Calculated properties

When Os2Be17 [R-3m] is calculated with r²SCAN, the magnetic moment is 0.00 μ_B/atom.
When GaP3N6 [Fdd2] is calculated with r²SCAN+rVV10, the magnetic moment is 0.00 μ_B/atom.
When NbCO4 [P42/mnm] is calculated with r²SCAN+rVV10, the magnetic moment is 0.00 μ_B/atom.
We ran rev-vdW-DF2 on HgC4F6 [P-1] and found that its magnetic moment is 0.00 μ_B/atom.
We ran r²SCAN on Fr2HgO2 [R-3m] and found that its magnetic moment is 0.00 μ_B/atom.
We ran r²SCAN on Cu2C [Pnnm] and found that its magnetic moment is 0.00 μ_B/atom.
When MgFeGe [P4/nmm] is calculated with GGA-PBEsol, the magnetic moment is 0.00 μ_B/atom.
We ran r²SCAN on YAl3N4 [Cm] and found that its magnetic moment is 0.00 μ_B/atom.
When Hf2VN4 [P-1] is calculated with r²SCAN (remark: the magnetic order is undecided), the magnetic moment is 0.00 μ_B/atom.
When Cs2Pt3Se4 [Fmmm] is calculated with HSEsol, the magnetic moment is 0.00 μ_B/atom.
We ran r²SCAN on LiHgPb2 [Cmmm] and found that its magnetic moment is 0.00 μ_B/atom.
We ran r²SCAN+U+rVV10 on FeOBr [P3m1] and found that its magnetic moment is 0.00 μ_B/atom.
When TiGeMoO6 [P-421m] is calculated with r²SCAN+U (remark: the magnetic order is undecided), the magnetic moment is 0.00 μ_B/atom.
We ran r²SCAN on Nb5CuB3 [P-1] and found that its magnetic moment is 0.00 μ_B/atom.
We ran r²SCAN on MgPtSn2 [C2] and found that its magnetic moment is 0.00 μ_B/atom.
When MgV3O4 [Pm-3m] is calculated with r²SCAN+U, the magnetic moment is 0.00 μ_B/atom.
We ran r²SCAN+U on AlWO4 [P21/m] and found that its magnetic moment is 0.00 μ_B/atom.
We ran r²SCAN+rVV10 on YbSiBr6 [P-31m] (remark: the magnetic order is undecided) and found that its magnetic moment is 0.00 μ_B/atom.
When Ga2TaSe5 [C2] is calculated with r²SCAN+rVV10, the magnetic moment is 0.00 μ_B/atom.
When CoMnO2(BO3) [P21/c] is calculated with r²SCAN+U, the magnetic moment is 0.00 μ_B/atom.
When Y4Fe3CoB4 [P-4m2] is calculated with r²SCAN (remark: the magnetic order is undecided), the magnetic moment is 0.36 μ_B/atom.
We ran r²SCAN on FeAs2 [Pnnm] and found that its magnetic moment is 0.00 μ_B/atom.
When MgB4 [Pnma] is calculated with r²SCAN, the magnetic moment is 0.00 μ_B/atom.
We ran HSE on NaY(CO3)2 [Pmc21] and found that its magnetic moment is 0.00 μ_B/atom.